Ru2P in Fm-3m / r2SCAN / formation energy: -0.36 eV/atom
Al5 Bi1 P4 in Cm, monoclinic / r²SCAN+rVV10 / ρ_calc: 3.62 g/cm³ / E_compound − E_competing phases: 46 meV per atom / E_coh: 4.08 eV/atom / electronic density of states at the Fermi level N(E_F): 0.10 per eV per atom
Bi1 Cu1 O6 V1 in P3̄1m, trigonal / r²SCAN+rVV10 / volume: 11.8 A^3/atom
Ag1 Cu1 O4 P1 in C2/m, monoclinic / r²SCAN+rVV10 / ρ_calc: 5.27 g/cm³ / E_coh: 4.69 eV/atom
Mo3Al4B2 in P21/m / r2SCAN / volume: 13.1 A^3/atom
Cl1 N1 Si1 in Pca2₁, orthorhombic / r2SCAN / bulk elastic modulus: 30 GPa
KInSn4S10 in C2/m, orbitals: In K S Sn / r²SCAN+rVV10 / Sn s contribution to the monolayer conduction band minimum: 36 % / relative Sn-p weight at the conduction band edge of the isolated layer: 1 %
TiTa7Fe4Ir6Sn8 in P-4m2 / r2SCAN / volume: 18.2 A^3/atom